Calculated properties

* the aqueous cleavage of the B-O bond of B(OH)F-OSi(OH)3 (a cluster model of borosilicate glass) by F⁻ with NH4⁺, 3 further explicit waters, etchant at 1 mol/L, its parts already together, associative path: LC-ωPBE-D3(BJ)/SMD//B3LYP-D4 (remark: this method missed its lab check) complexation free energy at 25 °C (reactant complex minus separated reactants) 12.8 kJ/mol, Gibbs free energy at 25 °C of adduct intermediate Int1 referenced to the infinitely separated reactants -26.6 kJ/mol, Gibbs energy ΔG of the 2nd intermediate (addition complex) relative to the infinitely separated reactants at 25 °C 31.4 kJ/mol, ΔG$_{PC}$ relative to isolated reactants (T = 25 °C) -20.2 kJ/mol
* wurtzite ZnO(10$\bar{1}$0) bearing 11.9 F per nm² after fluorination, C atom (bonded to 3 H and C; one of 2 alike) of intact adsorbed acetylacetone (enol), adsorbed at a surface density of 0.75 × 10¹⁴ per cm²: r2SCAN ΔSCF on r2SCAN+rVV10 geometries (remark: its lab check passed, but had no case like this; the surface is metastable, as it has a lower form; at best metastable, as a reacted form is lower; a bond of the surface opens) C 1s BE (vs. E$_{vac}$ of the adsorbate-free surface, one-point calibration to experiment) 291.50 eV
* bare (111) facet of bixbyite-structured Y$_2$O$_3$, reaction Y* + TiF4(g) → [1 Ti in Y's place, with 1 F adsorbed]* + YF3(g) at a top Y atom (originally bonded to 5 O), surface area of 1.94 nm² per cell: RPBE//r2SCAN+rVV10 (remark: not checked against measurements) ΔE of the conversion reaction -0.49 eV
* an extra Ar atom in amorphous TaN, mean over cells, no tunneling: RPBE + harmonic transition-state theory on rescaled r2SCAN geometries and vibrations (remark: not checked against measurements; a saddle's energy may be too low, if the glass itself settled; leaves out a cell with no converged saddle; for H in metallic glasses such barriers are mostly above the measured ones; a learned potential made the glass; may be off by several orders of magnitude) log10 diff. coeff. (m²/s) at 25 °C -92.6, log10 diff. coeff. (m²/s) at 100 °C -75.4, log10 diff. coeff. (m²/s) at 400 °C -45.0
* Ge(OH)$_3$-OSiH$_3$ + H2O (aqueous Ge–O cleavage, SiGe oxide cluster model), associative pathway in pure water, 4 extra explicit H2O: r2SCAN-D4/SMD//B3LYP-D4 (remark: this method missed its lab check; in ωB97M-V/SMD it lies below a neighboring minimum, so is no barrier from that side) Gibbs free energy of the first transition state (Ge-O bond formation) relative to the separated reactants at 25 °C 26.0 kJ/mol, Gibbs free energy change from the isolated reactants to the second transition state (involving 2 H transfers) at 25 °C 29.7 kJ/mol, G(TS3, H transfer) − G(isolated reactants) at 25 °C 33.6 kJ/mol, G(TS4) − G(separated reactants) for Ge-O cleavage at 25 °C 32.3 kJ/mol
* free-standing wz-GaN(0001) (bulk space group P6_3mc, thickness of 10 cation layers), 2×2 slab, positive and negative faces covered with OH⁻ and H⁺, respectively, at 3 per 35 Å² each: r2SCAN+rVV10 (remark: not checked against measurements; sensitive to the arrangement of H) vacuum level (VL) offset of the +P face with respect to the −P face 1.24 eV
* adsorbate-free Rh(111), band of the rock of CH3 bonded to two Rh (the lower in wavenumber of 2 such; one mode per cell) at the reacting site after the step AlMe3 → AlMe2* + Me*, in-plane cell area of 1.0 nm²: r2SCAN+rVV10 (remark: not checked against measurements; the product may have lower forms) IR intensity per cell from the dynamic dipole normal to the surface 0.1 km/mol
* Br-adsorbed Ru(10$\bar{1}$0) (θ = 8.7 Br/nm², initially adsorbate-free surface), reaction Br(g) → Br(surface), surface area of 0.92 nm² per cell: RPBE//r2SCAN+rVV10 (remark: r2SCAN+rVV10 missed its lab check; r2SCAN+rVV10's magnetism here may be an artefact) integral reaction energy at this coverage, averaged from zero coverage -2.63 eV
* NiCl on Si-terminated NiSi$_2$(111) with 6.1 I atoms per nm² preadsorbed, in-plane cell area 1.15 nm²: rev-vdW-DF2 (remark: an adsorbed state may be short-lived) smallest bond length between Ni of the adsorbate and Si of the surface 2.27 Å, shortest Ni_ads–Ni_surf distance 2.52 Å, smallest bond length between Cl of the adsorbate and Si of the surface 2.15 Å, length of the Ni–Cl bond in the adsorbed state 2.45 Å
* bare TiN(100), O atom (in OH; bonded to H, and to Ti of the surface) of the adsorbed product of the step H2O → OH* + H* (H2O dissociates at a bond to H), coverage 0.86 per nm²: r2SCAN on r2SCAN+rVV10 geometries (remark: the product may have lower forms) atoms-in-molecules (AIM) charge on O in the ground state -1.21 e, Bader charge on core-ionised O, counting the hole's positive charge -0.79 e, core-hole-induced increase in the adsorbate's Bader electron count (overestimates CT) 0.45
* silicon in Fd$\bar{3}$m, iridium replacing silicon at the Shockley partial of 90° character, Burgers vector 1/6⟨112⟩, line along ⟨110⟩, glide plane (111), core structure: glide set, with the single-period reconstruction, one defect per 15.4 Å of line: HSE06 on r2SCAN geometries (remark: the same calculation in r2SCAN missed its lab check) binding energy to the dislocation (positive = attractive) for a mid-gap Fermi level, charge state -1 at the core and +1 in the bulk 1.22 eV, segregation energy to the dislocation for charge state +1, sign chosen so that positive means attraction 0.52 eV, segregation energy to the dislocation for charge state 0, sign chosen so that positive means attraction 1.05 eV, segregation energy to the dislocation for charge state -1, sign chosen so that positive means attraction 1.60 eV
* fluorinated rutile SnO2(110), with 9.3 F per nm², reaction Sn(acnac)* + 3 F* → Sn vacancy + SnF3(acnac)(g) (acnac = 4-iminopent-2-en-2-olate) at a top Sn atom (originally bonded to 5 O and 1 F), 1.29 nm² cell: r2SCAN+rVV10 (remark: not checked against measurements; a state may be metastable; sensitive to the slab's thickness) energy required for desorption of the etch product 5.24 eV
* alpha-aluminium oxide in R$\bar{3}$c, point defect Sc$_{Al}$, 1 × 10²⁰ cm⁻³ defects in the -1 charge state, 1 unpaired electron each, excluding scattering by free carriers: PBEsol (partly with r2SCAN force constants) + T-matrix and Boltzmann transport (remark: the same calculation in r2SCAN missed its lab check on dopants that give free carriers; leaves out scattering by the defect's spin or reorientation; sensitive to a small gap between the defect's levels) mode-averaged phonon scattering rate at 2 THz due solely to defect-induced mass disorder 0.038 ns⁻¹, mode-averaged phonon scattering rate at 3 THz due solely to defect-induced mass disorder 0.23 ns⁻¹, mode-averaged phonon scattering rate at 4 THz due solely to defect-induced mass disorder 0.93 ns⁻¹, mode-averaged phonon scattering rate at 6 THz due solely to defect-induced mass disorder 13 ns⁻¹, mode-averaged phonon scattering rate at 8 THz due solely to defect-induced mass disorder 39 ns⁻¹, mode-averaged phonon scattering rate at 12 THz due solely to defect-induced mass disorder 22 ns⁻¹
* amorphous mixed oxide of indium, gallium and zinc in the atomic proportions 10:1:1, In atom (bonded to 6 O; 3.92 Å from the defect) at interstitial H (charge -1; as H on metal; nearest metals In at 1.8 Å, Zn at 2.7 Å, In at 2.9 Å, In at 3.3 Å and Ga at 3.3 Å): HSE06 on r2SCAN geometries (remark: such values missed their lab check, which had only other elements; a learned potential made the glass; the structure isn't a minimum in HSE06; usually not the lowest form at this charge) quadrupole coupling constant C_Q of ¹¹⁵In -208 MHz
* amorphous oxide of In and Ga in the atomic ratio 2:1, O atom (bonded to 1 In and 2 Ga; 3.01 Å from the defect) at interstitial H (charge +1; as a hydroxyl; nearest metals Ga at 2.4 Å, In at 2.6 Å, Ga at 2.9 Å, In at 2.9 Å and In at 3.1 Å): LAK on r2SCAN geometries (remark: such values missed their lab check; a learned potential made the glass) electric quadrupole coupling constant C_Q of the O-17 nucleus 2.30 MHz
* reaction AlH2(acac)* → AlH(acac)* + H* on Al/Cu-terminated η2-CuAl(001) (axes b < c < a), acac: acetylacetonate: rev-vdW-DF2 (remark: this method missed its lab check) activation energy from the adsorbed reactant 0.58 eV, transition-state energy referenced to the vapour-phase reactant -2.13 eV